We ran DFT (PBEsol) on Cs2BaPb2Te4 [C2/m] (+2.4% shear strain between [001] and [010]) and found that its harmonic mean of the directional hole effective masses is 0.992 m0, its E_strain is 0.497 meV per atom and its shearing stress (τ) is 0.166 GPa.
We ran evGW0@r2SCAN on monoclinic Hg3MgS4 [C2/m] and found that its calculated smallest valence-to-conduction band gap at the same k-point is 1.922 eV.